Computed values

[r²SCAN+rVV10] bare, unpassivated (110) InP, surface P atom (bonded to 3 In, and to Ti of the adsorbate; 0.3 Å below the adsorbate-free surface's top heavy atom) beside the adsorbed product of the step TiCl4 → TiCl3* + Cl*, adsorbed at an areal density of 0.68/nm² (remark: the product may have lower forms): d_min(P–In) = 2.59 Å, largest bond length d(P–In) = 2.70 Å, r(P_surf–Ti_ads) = 2.34 Å